Calculated properties

DFT-PBEsol gives orthorhombic CdHgZn3Se5 in Imm2 an orientationally averaged effective hole mass (harmonic average) of 0.116 mₑ, a modulus of rigidity (Hill average) of 21.59 GPa, a Young's modulus (Voigt–Reuss–Hill average) of 57.86 GPa, a Poisson's ratio (Hill) of 0.340 and a polycrystalline longitudinal sound velocity of 3.826 km s⁻¹.
SCAN predicts that tetragonal Ba2Pb2HfZr3O12 in P-4m2 (remark: doubtful) has an orientationally averaged effective hole mass (harmonic average) of 1.582 mₑ.
DFT-HSE06 gives monoclinic Cd2Ge2PAs3 in C2 an orientationally averaged effective hole mass (harmonic average) of 0.114 mₑ.
vdW-DF2 gives monoclinic W2SeTe3 in P21/m an orientationally averaged effective hole mass (harmonic average) of 1.355 mₑ.
DFT-r2SCAN gives Pb6SeS3Te2 in C2 (remark: doubtful) an orientationally averaged effective hole mass (harmonic average) of 0.128 mₑ.
rVV10 predicts that a 2D form of monoclinic HfPt2S3Se3 in Cm (2 monolayers) has an orientationally averaged effective hole mass (harmonic average) of 0.251 mₑ.
WC gives rhombohedral InSnBr3 in R-3 an orientationally averaged effective hole mass (harmonic average) of 0.570 mₑ.
DFT-PBEsol predicts that rhombohedral FrK2Ag3Bi2 in R-3m (remark: doubtful) has an orientationally averaged effective hole mass (harmonic average) of 0.415 mₑ.
DFT-PBEsol predicts that monoclinic Al3AsP2 in Cc has an orientationally averaged effective hole mass (harmonic average) of 0.310 mₑ, a modulus of rigidity (Hill average) of 43.62 GPa, a Young's modulus (Voigt–Reuss–Hill average) of 111.1 GPa, a maximum zone-centre vibrational frequency of the computational cell of 429.9 cm⁻¹, an enthalpy of mixing ΔH_mix from the F-43m end members AlAs and AlP of 3.229 meV/atom and a Poisson's ratio (Hill) of 0.274.
DFT-r2SCAN gives rhombohedral MgLuAlO4 in R3m (remark: doubtful) an orientationally averaged effective hole mass (harmonic average) of 2.063 mₑ.
mTASK predicts that orthorhombic Cd2Mg5ZnTe8 in Amm2 has an orientationally averaged effective hole mass (harmonic average) of 0.448 mₑ.
DFT-r2SCAN gives monoclinic SnSeO5 in C2/c (remark: doubtful) an orientationally averaged effective hole mass (harmonic average) of 3.072 mₑ.
DFT-PBEsol predicts that tetragonal Sr2VInAl2S8 in P-42m (remark: doubtful: the gap is so narrow that the bands may be inverted) has an orientationally averaged effective hole mass (harmonic average) of 0.997 mₑ.
SG4 predicts that monoclinic In7GaAl2P6As4 in C2 has an orientationally averaged effective hole mass (harmonic average) of 0.137 mₑ and an enthalpy of mixing ΔH_mix from the I-4m2 end members In4AlP3As2 and Ga4AlP3As2 of 4.554 meV/atom.
DFT (LDA) predicts that Rb4ICl7 in Amm2 (remark: doubtful) has an orientationally averaged effective hole mass (harmonic average) of 1.158 mₑ.
SCAN predicts that monoclinic BiSbSTe2 in Cm has an orientationally averaged effective hole mass (harmonic average) of 0.238 mₑ.
DFT (LDA) predicts that LaH2I in P-3m1 has an orientationally averaged effective hole mass (harmonic average) of 0.977 mₑ.
DFT-r2SCAN gives tetragonal Hf2Pt2GaBi in I-42d an orientationally averaged effective hole mass (harmonic average) of 0.342 mₑ.
r2SCAN+SOC gives monoclinic HgIn2PbCl4 in C2/m an orientationally averaged effective hole mass (harmonic average) of 0.798 mₑ.
r2SCAN+D3(BJ)-ATM gives tetragonal ScAsS4 in I-4 an orientationally averaged effective hole mass (harmonic average) of 1.568 mₑ.
r2SCAN+rVV10 gives a sheet of alpha-ZrNCl in Pmmn (2 layers) an orientationally averaged effective hole mass (harmonic average) of 0.483 mₑ.
DFT-PBEsol predicts that Rb2OsO4 in I-42m (remark: doubtful) has an orientationally averaged effective hole mass (harmonic average) of 9.181 mₑ.
PBEsol+D3 predicts that cubic Ba3SrPo4 in Pm-3m has an orientationally averaged effective hole mass (harmonic average) of 0.250 mₑ, a modulus of rigidity (Hill average) of 18.19 GPa, a Young's modulus (Voigt–Reuss–Hill average) of 46.22 GPa, a maximum zone-centre vibrational frequency of the computational cell of 109.4 cm⁻¹, an enthalpy of mixing ΔH_mix from the Fm-3m end members BaPo and SrPo of 15.05 meV/atom and a Poisson's ratio (Hill) of 0.270.
DFT-r2SCAN predicts that rhombohedral SrMnF6 in R-3m has an orientationally averaged effective hole mass (harmonic average) of 4.260 mₑ and a maximum spin magnetic moment on a single atom of 2.565 μ_B.
TM gives monoclinic TaGaOCl4 in C2 an orientationally averaged effective hole mass (harmonic average) of 0.797 mₑ.
DFT-r2SCAN gives InAl3GaBP6 in Cm an orientationally averaged effective hole mass (harmonic average) of 0.314 mₑ and an enthalpy of mixing ΔH_mix from the Cm end members InGa4BP6 and InAl4BP6 of 0.867 meV/atom.
DFT-PBEsol predicts that rhombohedral Cd4ZnSe5 in R3m has an orientationally averaged effective hole mass (harmonic average) of 0.151 mₑ, a modulus of rigidity (Hill average) of 16.84 GPa, a Young's modulus (Voigt–Reuss–Hill average) of 45.73 GPa, an elastic constant C11 of 79.17 GPa and an elastic constant C12 of 40.98 GPa.
r2SCAN+D3(BJ) gives a sheet of ScSbSeTe2 in C2/m (1 layer) an orientationally averaged effective hole mass (harmonic average) of 0.460 mₑ.
DFT-PBEsol predicts that Zn2SnSe4 in P-42m has an orientationally averaged effective hole mass (harmonic average) of 0.193 mₑ and a median energy of optical transitions of 4.245 eV.
HISS gives tetragonal Li2TlCl3 in P-4m2 an orientationally averaged effective hole mass (harmonic average) of 1.740 mₑ, a modulus of rigidity (Hill average) of 10.08 GPa, a Young's modulus (Voigt–Reuss–Hill average) of 26.84 GPa, an elastic constant C11 of 44.97 GPa, an elastic constant C12 of 13.16 GPa and an elastic constant C13 of 21.03 GPa.
DFT-PBEsol predicts that rhombohedral CsRb2Ag3P2 in R-3m (remark: doubtful) has an orientationally averaged effective hole mass (harmonic average) of 0.590 mₑ.
DFT-r2SCAN predicts that orthorhombic Ag3AsSe4 in Pmn21 (remark: doubtful) has an orientationally averaged effective hole mass (harmonic average) of 1.599 mₑ.